DFT results

| compound | functional | remark | result |
|---|---|---|---|
| Sb (0001) (R3̄m) with a HfTe₂ (0001) (P3̄m1) overlayer | r2SCAN+rVV10 | - | work of interfacial separation 0.288 J m⁻²; shortest interatomic distance across the interface 3.56 Å; work function difference (HfTe₂ minus Sb) 0.473 eV |
| P-3m1 BaMg2P2(0001) on Fm-3m Mg2Ge(111), fit 2 | r2SCAN+rVV10 | - | work of interfacial separation 0.925 J m⁻²; shortest interatomic distance across the interface 2.61 Å; interfacial dipole energy -0.145 eV |
| SnSb₂Te₄ (0001) (R3̄m) with a GdTaO₄ (001) (P2/c) overlayer, coincidence cell 2 | r2SCAN+rVV10 | - | work of interfacial separation 0.351 J m⁻²; shortest interatomic distance across the interface 3.07 Å; interfacial dipole energy 0.418 eV |
| Immm CsS(011) on I41/amd YVO4(100) | r2SCAN+rVV10 | - | work of interfacial separation 0.300 J m⁻²; shortest interatomic distance across the interface 2.98 Å; interfacial dipole energy -1.66 eV |
| Ho₂O₂Se (0001) (P3̄m1) with a Cu (111) (Fm3̄m) overlayer | r2SCAN+rVV10 | this method failed a lab check: work of separation | work of interfacial separation 1.06 J m⁻² |
| Ru (0001) on a LaScO₃ (100) (orthorhombic perovskite type) substrate | r2SCAN+rVV10 | this method failed a lab check: a work of adhesion's change between two substrates | work of separation (WoS) 1.76 J m⁻²; metal–substrate work of adhesion W_a (not exceeding 2σ_metal) 1.76 J m⁻²; wetting angle θ 117 deg |
| AgGaTe₂ (101) (I4̄2d) with a Ca₄Sb₂O (001) (I4/mmm) overlayer | r2SCAN+rVV10 | - | work of interfacial separation 0.548 J m⁻²; shortest interatomic distance across the interface 2.70 Å; interfacial dipole energy -0.647 eV |
| P6/mmm LaZn5(0001) on Fm-3m Pb(111) | r2SCAN+rVV10 | - | work of interfacial separation 1.64 J m⁻²; shortest interatomic distance across the interface 2.80 Å; work function difference (LaZn₅ minus Pb) 1.12 eV |
| Fm-3m ScSb(100) on I4/mmm Ca4P2O(001) | r2SCAN+rVV10 | this method failed a lab check: work of separation | work of interfacial separation 0.627 J m⁻² |
| BaSnO₃ (110) (Pm3̄m) with a CdS (110) (F4̄3m) overlayer | r2SCAN+rVV10 | - | work of interfacial separation 1.32 J m⁻²; shortest interatomic distance across the interface 2.48 Å; interfacial dipole energy 0.386 eV |
| Cu (111) (Fm3̄m) with a VTc (111) (Pm3̄m) overlayer | r2SCAN+rVV10 | - | work of interfacial separation 3.57 J m⁻²; shortest interatomic distance across the interface 2.39 Å; work function difference (VTc minus Cu) -0.685 eV |
| F-43m GaAs(110) on P21/c XeF4(10-2) | r2SCAN+rVV10 | - | work of interfacial separation 2.70 J m⁻²; shortest interatomic distance across the interface 1.73 Å; interfacial dipole energy -3.33 eV |
| La₂Si₂O₇ (001) (P2₁/c) with a PdTe (101̄0) (P6₃/mmc) overlayer | r2SCAN+rVV10 | this method failed a lab check: work of separation | work of interfacial separation 0.522 J m⁻² |
| R-3m B6As(0001) on Fddd Ag2SeO4(001) | r2SCAN+rVV10 | - | work of interfacial separation 4.07 J m⁻²; shortest interatomic distance across the interface 1.36 Å; interfacial dipole energy -0.186 eV |
| Al (111) (Fm3̄m) with a LaMg₂ (111) (Fd3̄m) overlayer | r2SCAN+rVV10 | - | work of interfacial separation 1.97 J m⁻²; shortest interatomic distance across the interface 2.82 Å; work function difference (LaMg₂ minus Al) -1.00 eV |
| F-43m ZnS(110) on R-3c LaAlO3(10-14) | r2SCAN+rVV10 | - | work of interfacial separation 1.37 J m⁻²; shortest interatomic distance across the interface 1.99 Å; interfacial dipole energy 1.26 eV |
| AlP (110) (F4̄3m) with a Sb₂Te₃ (0001) (R3̄m) overlayer | r2SCAN+rVV10 | - | work of interfacial separation 0.335 J m⁻²; shortest interatomic distance across the interface 2.93 Å; interfacial dipole energy -0.608 eV |
| CaHBr (001) (P4/nmm) with a BiInO₃ (100) (Pna2₁) overlayer, coincidence cell 2 | r2SCAN+rVV10 | - | work of interfacial separation 0.257 J m⁻²; shortest interatomic distance across the interface 3.03 Å; interfacial dipole energy 0.0772 eV |
| Cr₃C₂ (001) (Pnma) with a LuRh₂ (110) (Fd3̄m) overlayer | r2SCAN+rVV10 | - | work of interfacial separation 4.22 J m⁻²; shortest interatomic distance across the interface 2.08 Å; work function difference (LuRh₂ minus Cr₃C₂) -0.472 eV |
| Pb₂OClF (001) (Cmme) with a GeTe (100) (Fm3̄m) overlayer, coincidence cell 2 | r2SCAN+rVV10 | - | work of interfacial separation 0.445 J m⁻²; shortest interatomic distance across the interface 2.16 Å; interfacial dipole energy 0.383 eV |
| CuGaSe₂ (101) (I4̄2d) with a MgB₇ (010) (Imma) overlayer | r2SCAN+rVV10 | - | work of interfacial separation 1.83 J m⁻²; shortest interatomic distance across the interface 2.02 Å; interfacial dipole energy -0.855 eV |
| P63/mcm Y5Ge3(0001) on R-3m Sb(0001) | r2SCAN+rVV10 | - | work of interfacial separation 1.77 J m⁻²; shortest interatomic distance across the interface 2.88 Å; work function difference (Y₅Ge₃ minus Sb) -1.87 eV |
| F-43m CdS(110) on Pm-3m K3AuO(110) | r2SCAN+rVV10 | - | work of interfacial separation 0.573 J m⁻²; shortest interatomic distance across the interface 2.08 Å; interfacial dipole energy 2.91 eV |
| LuNbO₄ (110) (C2/c) with a Ni₂B (101) (I4/mcm) overlayer, coincidence cell 2 | r2SCAN+rVV10 | this method failed a lab check: work of separation | work of interfacial separation 1.34 J m⁻² |